First-principles data

Crystal & Space group & System & Theory & Remark & Result \\
\hline
orthorhombic intermetallic YNiIn$_{2}$ & Cmcm & - & r2SCAN & - & density of states within about 0.4 eV of the Fermi energy 0.440 states/eV per atom; Voigt–Reuss–Hill shear modulus 46.06 GPa; isotropic Young's modulus in the Voigt–Reuss–Hill (VRH) scheme 117.8 GPa; ν$_{VRH}$ 0.279; longitudinal sound velocity v$_{l}$ (polycrystalline) 4.446 km/s; polycrystalline transverse sound velocity 2.461 km/s \\
trigonal zirconium niobium molybdenum nitride (ZrNb$_{2}$MoN$_{4}$) & P3m1 & - & PBEsol & - & bulk modulus 323 GPa \\
monoclinic CsLi$_{2}$H$_{3}$O$_{3}$ & P2$_{1}$/m & - & evGW0@r²SCAN & - & calculated width of the largest electronic gap close to E$_{F}$ 7.460 eV; calculated E$_{gap}$ (HOMO-LUMO) 7.460 eV \\
cubic intermetallic MgScPtCu & F$\bar{4}$3m & palladium incorporated on the platinum sublattice, site fraction 1/8 & GAM & - & density of states within about 0.4 eV of the Fermi energy 0.626 states/eV per atom \\
trigonal intermetallic PdAuNiSn$_{2}$(11$\bar{2}$0) surface & P3m1 & thickness t = 4.4 Å & HSE06 & - & vacuum work function 4.62 eV \\
orthorhombic antiperovskite Sr$_{3}$SiO & - & tin incorporated on the silicon sublattice, site fraction 1/8 & LDA & doubtful: it includes the strain energy of another functional's geometry & energy of substitution -0.84 eV \\
spinel GeCu2O4 & I41/amd & P substituting for Cu, 1 in 8 & GAM & doubtful: the moment doesn't fit the electron count, so bands are partly filled on this k-mesh & total spin magnetic moment of the cell 0.597 Bohr magnetons; largest atomic spin magnetic moment 0.470 Bohr magnetons \\
cubic intermetallic ScHfPtPd & F$\bar{4}$3m & neutral vacant scandium site, pure-element reservoirs, 32-atom supercell & r²SCAN-L & doubtful: it includes the strain energy of another functional's geometry & defect formation enthalpy ΔH$_{f}$ 1.80 eV \\
tetragonal zirconium tantalum carbide (ZrTa$_{2}$C$_{3}$) & I4/mmm & (001)-oriented surface, thickness t = 6.8 Å & r2SCAN & - & surface formation energy 1.76 J/m² \\
Sr2Li2CuAgO4 & C2 & - & HSE06 & - & average distance from Cu to its 2 nearest neighbors 1.821 Å; average distance from Ag to its 2 nearest neighbors 2.122 Å \\
orthorhombic intermetallic LaYCo$_{2}$(010) surface & Amm2 & thickness t = 4.0 Å & r2SCAN & - & surface formation energy 0.93 J/m² \\
trigonal intermetallic RuCo$_{2}$Ag(11$\bar{2}$0) surface & P3m1 & thickness t = 5.3 Å & r2SCAN & - & density of states within about 0.2 eV of the Fermi energy 0.821 states/eV per atom; spin polarization P close to the Fermi level -41.34 %; largest atomic spin magnetic moment 2.142 Bohr magnetons \\
Ba3OS2 & P-3m1 & - & B1WC & - & calculated width of the largest electronic gap close to E$_{F}$ 3.055 eV; calculated E$_{gap}$ (HOMO-LUMO) 3.055 eV \\
cubic intermetallic ScPdNi$_{4}$ & F$\bar{4}$3m & neutral vacant scandium site, 24 atoms/cell & TM & - & density of states within about 0.4 eV of the Fermi energy 1.441 states/eV per atom \\
cubic rubidium calcium cadmium fluoride (Rb$_{2}$CaCdF$_{6}$) & Fm$\bar{3}$m & - & r²SCAN+D3(BJ)-ATM & - & calculated width of the largest electronic gap close to E$_{F}$ 5.890 eV; calculated E$_{gap}$ (HOMO-LUMO) 5.890 eV \\
monoclinic hafnium titanium nitride (HfTi$_{11}$N$_{16}$) & Pm & - & PBEsol & - & maximum phonon frequency at Γ (simulation cell) 793.6 1/cm \\